First-principles data

HSE06 predicts that CuGaMg4 (I422, no. 97) (-1.5% biaxial strain in the (100) plane) has a mean atomic volume of 19.3 Å^3/atom.

HSE06 gives CNTiV (R3m, no. 160) (at 7.5 GPa) a mean atomic volume of 8.9 Å^3/atom.